DFT results

HSE06 predicts that Al₂InW (I4/mmm, No. 139) has a lowest optical phonon frequency at Γ (imaginary shown as negative) of 87.72 cm-1.

PET-OMat-S (machine-learned potential) predicts that Au₂Mg₂Ba (I4/mmm, No. 139) has a lowest optical phonon frequency at Γ (imaginary shown as negative) of 63.19 cm-1.

PBEsol gives InZnTi₄N₂ (P6̄m2, No. 187) (-3% uniaxial strain along [1-100], other dimensions held) a lowest optical phonon frequency at Γ (imaginary shown as negative) of 80.86 cm-1.

PBEsol predicts that AlPt₆Zr (P4/mmm, No. 123) (remark: without LO-TO splitting) has a highest phonon wavenumber at q = 0 (without LO–TO splitting) of 252 cm-1.

PBEsol predicts that GaAl₂CuLa (Fmm2, No. 42) has a length of lattice vector a of 5.951 Å, a unit-cell edge length b of 5.972 Å, a length of lattice vector c of 10.61 Å, a mass density of 5.743 g/cc, an average nearest-neighbor distance of 2.569 Å and a mean separation ⟨d⟩ between gallium and its 4 closest neighbors of 2.613 Å.

r2SCAN predicts that SrRu2Si2 (I4/mmm) has a N(E) within ~0.2 eV of EF of 0.386 states/eV per atom, a directionally averaged bare plasma frequency of 2.937 eV, an intraband plasma energy for polarisation parallel to the basal plane of 3.096 eV, a c-axis unscreened plasma energy of 2.587 eV, a bulk resistivity × MFP, directional mean of 25.65 10⁻¹⁶ Ω m² and a ρλ figure of merit for basal-plane transport of 22.98 10⁻¹⁶ Ω m².

PBEsol gives AlIn₃As₂Sb₂ (Cmm2, No. 35) a cell volume per atom of 30 A^3/atom.

HSE06+BSE predicts that AlSiCN (P3m1) has an index of refraction at 589 nm (excitons included) of 2.501.